Computed values

Al3Ru2 [I4/mmm, #139], free-standing [110] NW (diameter 0.63 nm), periodic Al6Ru4 cell of 10 atoms, current parallel to the wire, at 300 K
functional: PBEsol on rescaled r2SCAN geometries
remark: not checked against measurements
ballistic conductance: 4.79 G₀
ballistic Landauer conductance per cross-sectional area G/A: 1.20 ×10¹⁵ S/m²
bulk-normalized ballistic conductance per area: 2.31
conductivity relative to bulk at the same constant relaxation time: 1.59
relative contribution of the majority spin channel to the total ballistic conductance: 46 %

Co [P63/mmc, #194], B atoms dispersed at random in the lattice interstices, 6.2 per 100 host sites, ferromagnetic initial configuration
functional: DFT-PBEsol
remark: many defects may have changed form on relaxing; not fully relaxed
mass per unit volume: 9.18 g/cm3
(V − V_perfect)/V_perfect at equal number of lattice sites (uncertainty ≥ 0.5 pp): 4.3 %

decomposition of surface-bound BH3 to surface-bound BH2 and H on Mo(321) with 16.2 coadsorbed B atoms per nm², cell cross-section 1.11 nm^2
functional: rev-vdW-DF2
remark: not checked against measurements; the search may have missed a lower arrangement of the layer
ΔrE for separately adsorbed species: -0.09 eV

regular As-As bond with an added H atom near the Al2O3/As-terminated In0.5Ga0.5As(001) interface, in In0.5Ga0.5As, 1.2 Å from the lower As-terminated In0.5Ga0.5As(001)/Al2O3 interface (no. 2)
functional: DFT-HSE06
remark: one site in one model; the passivant doesn't stay bonded at the defect; this method missed its lab check
a_iso (75As, atom with the most spin, q = +2): 52.3 MHz

decomposition of adsorbed BOC(CF3)(CHC(CF3)(O)) to adsorbed hexafluoroacetylacetonate and an adsorbed boron atom on Rh(100), hfac: hexafluoroacetylacetonate
functional: harmonic transition-state theory on rev-vdW-DF2
remark: this method missed its lab check on barriers
log₁₀ of the forward rate constant kf (s⁻¹) at 200 °C: 2.1
log₁₀ of the forward rate constant kf (s⁻¹) at 300 °C: 4.1
log₁₀ of the forward rate constant kf (s⁻¹) at 400 °C: 5.4
300 °C reverse rate constant per site at unit coverages, log10(k/s⁻¹): 5.0

8-formula-unit CaTiO3 perovskite supercell with 2 Pb substituted for Ca, single stress-free SQS cell, P42mc
functional: HSE06 on r2SCAN+rVV10 geometries
remark: not checked against measurements
computed VBM–CBM gap: 3.4 eV

Si(100)-(2×1) with a monolayer of hydrogen (one H on every dimerized Si), reaction Si-H* + Ge(OEt)4 → Si-Ge(OEt)3* + EtOH (ligand exchange on a hydrogen-ended surface), slab area 1.18 nm² per cell
functional: r2SCAN+rVV10
ΔZPE of adsorption prior to reaction: 0.00 eV
ZPE correction to the reaction energy from separated reactants to separated products: 0.07 eV

Ti(NMe2)4 adsorbed on hydroxylated β-Ga2O3(010), with 5.8 terminal OH and 5.8 bridging OH per nm², coverage 0.73 per nm², reacted: TiC8H25N4 (with H from the surface, on O)
functional: ωB97M-V//r2SCAN+rVV10
remark: not checked against measurements; other products may be lower
E_ads for reactive adsorption from the gas phase (negative if exothermic): -1.66 eV